First-principles data

Calculations on Ir2CuZn (space group P4mm, no. 99) with DFT (LDA) yield an electronic density of states near the Fermi level (within about 0.2 eV) of 0.751 states/eV per atom and a Fermi velocity averaged over the Fermi surface of 3.655 10⁵ m/s. With HISS, we obtain for Hf2NbBi (space group P4/mmm, no. 123) an electronic density of states near the Fermi level (within about 0.2 eV) of 0.496 states/eV per atom, a Fermi velocity averaged over the Fermi surface of 5.314 10⁵ m/s, a modulus of rigidity (Hill average) of 69.56 GPa, a VRH Young's modulus of 177.3 GPa, an elastic stiffness constant C11 of 214.7 GPa and an elastic stiffness constant C12 of 101.6 GPa. Calculations on Mo2Si (space group I4/mcm, no. 140) with DFT (LDA) yield an electronic density of states near the Fermi level (within about 0.2 eV) of 0.779 states/eV per atom. Calculations on TiFe5 (space group F-43m, no. 216) (under 5 GPa) with OFR2 yield an electronic density of states near the Fermi level (within about 0.2 eV) of 0.789 states/eV per atom, a spin polarization ratio near the Fermi energy of -25.13 % and a maximum local spin moment of 2.888 μB. Calculations on NiPdZn2As2 (space group P-4m2, no. 115) (+0.75% uniaxial strain parallel to [100]) with HSE12s yield an electronic density of states near the Fermi level (within about 0.2 eV) of 0.218 states/eV per atom, an E_strain of 0.216 meV atom⁻¹ and a uniaxial stress (tension positive) of 0.652 GPa. With HISS, we obtain for VRh (space group Cmmm, no. 65) ((100)-plane biaxial strain: +3%) an electronic density of states near the Fermi level (within about 0.2 eV) of 0.288 states/eV per atom, a Fermi velocity averaged over the Fermi surface of 2.623 10⁵ m/s, an E_strain of 37.46 meV atom⁻¹ and a mean in-plane stress σ_∥ (positive = tensile) of 14.20 GPa. With OFR2, we obtain for Sr2Fe2OSe2F2 (space group I4/mmm) (at 12 GPa) an electronic density of states near the Fermi level (within about 0.2 eV) of 0.357 states/eV per atom, a spin polarization ratio near the Fermi energy of 49.97 % and a maximum local spin moment of 3.092 μB. With DFT-PBEsol, we obtain for Ba2Li3Ge (space group R-3m, no. 166) an electronic density of states near the Fermi level (within about 0.2 eV) of 1.015 states/eV per atom, a modulus of rigidity (Hill average) of 5.72 GPa, a VRH Young's modulus of 15.27 GPa, an elastic stiffness constant C11 of 33.31 GPa, an elastic stiffness constant C12 of 18.17 GPa and an elastic stiffness constant C13 of 12.53 GPa.